| crystal | case | theory | remark | result |
|---|---|---|---|---|
| F in place of one Si atom 0.3 Å below the Si-terminated C49-TiSi2(021) surface | axes a < c < b, F relaxes off the site | rev-vdW-DF2 | the real surface would probably be partly covered by its own adatoms | h_F above the clean-surface top atomic plane 0.75 Å; off-center displacement of F 1.83 Å; nearest-neighbor F–Ti distance 1.80 Å; Bader charge on F -0.65 e; greatest distance moved by a host atom 0.26 Å |
| F in place of one Mo atom 1.2 Å below the Si-terminated hexagonal MoSi2(10-11) surface | F relaxes off the site | rev-vdW-DF2 | metastable, as the impurity lies lower away from the site | h_F above the clean-surface top atomic plane 0.31 Å; off-center displacement of F 2.13 Å; nearest-neighbor F–Si distance 1.68 Å; Bader charge on F -0.88 e; greatest distance moved by a host atom 0.89 Å |
| the transition state for diffusion of F into the Si-terminated CoSi2(111) surface | the most weakly bound atom of an adsorbed layer of 4.0 F atoms/nm² (2 per cell), with the others left on the surface, between its most stable site on the surface and that up to 2.58 Å deep | rev-vdW-DF2 | - | h_F above the clean-surface top atomic plane -2.07 Å; nearest-neighbor F–Si distance 2.06 Å; nearest-neighbor F–Co distance 2.08 Å; distance from F to its nearest F neighbor in the adlayer 4.05 Å; Bader charge on F -0.84 e |